Simulation summary

ωB97M-V/SMD//B3LYP-D4 gives Si-Si bond cleavage in Si(OH)₃-SiH₂SiH₃ (a cluster model of silicon) by HF₂⁻ in aqueous solution (3 additional explicit H₂O, etchant at 1 mol L⁻¹, associative reaction path) (remark: this method missed its lab check) a gas-phase electronic energy term in the Gibbs free energy barrier ΔG‡ at 25 °C of -85.4 kJ/mol, a ΔΔG‡_solv (continuum model, 25 °C) of 70.1 kJ/mol, a ΔZPE term of the free-energy barrier ΔG‡ at 25 °C of 13.6 kJ/mol, a thermal enthalpy contribution to the Gibbs free energy of activation at 25 °C of -0.9 kJ/mol and a contribution of the entropy of activation to ΔG‡ at 25 °C (−TΔS‡) of 54.0 kJ/mol.